{"compound": "cuprite (Cu2O)", "system": "Mg-on-Cu substitution, net spin moment: 0 μB for charge +1, 1 μB for charge 0", "method": "DFT-r2SCAN", "remark": "it has rearranged away from the named sites; depends on the cell's size; such values missed their lab check", "FWHM at 0 K of the luminescence from electron capture by a centre of charge +1 [eV]": 0.12, "0 K emission peak width (FWHM) for capture of a VBM hole by the 0 charge state [eV]": 0.13}
{"compound": "aqueous conversion of [Hf(C6H5O)(OH)(H2O)6]²⁺ (dodecahedral, singlet, ligand bound by 1 phenolic O) to [Hf(C6H5O)(OH)(H2O)4]²⁺ (octahedral, singlet, ligand bound by 1 phenolic O)", "system": "balanced by liquid water; ligand, in any protonation state: phenolate", "method": "PBE0-D3(BJ)/SMD//B3LYP-D4 with no outer waters", "remark": "not checked against measurements", "standard-state Gibbs free energy change (25 °C) [kJ mol⁻¹]": -11.0}
{"compound": "Si2N2O", "space_group": "#36", "system": "Cr in an interstitial position, most stable configuration on the diffusion path", "method": "DFT-PBEsol", "remark": "the supercell may bias an open shell's anisotropy; not checked against measurements", "P_min (q = +1, E_F at VBM), lowest principal value of the elastic dipole tensor P_ij (P > 0 for expansion) [eV]": -4.9, "second-largest principal value of the elastic dipole tensor P_ij at q = +1 with the Fermi level at the valence band edge (positive sign for expansion) [eV]": -4.2, "largest principal value of the elastic dipole tensor in charge state +1 with the Fermi level at the VBM (positive for lattice expansion) [eV]": -3.0}
{"compound": "corundum (Al2O3)", "system": "Si-on-Al substitution adjacent to a N-on-O substitution, charge -1, spin 1/2, about C1 symmetry, nucleus: Al with 5 O at 1.87 to 2.01 Å and 1 N at 1.92 Å, 3.25 Å from the atom with the most spin", "method": "DD-PBE0 on HSE06 geometries", "remark": "this charge is never the stable one; the isotropic part lacks core polarization", "²⁷Al isotropic hyperfine coupling constant [MHz]": 18.4, "²⁷Al anisotropic hyperfine constant b (A∥ = a + 2b) [MHz]": 1.01}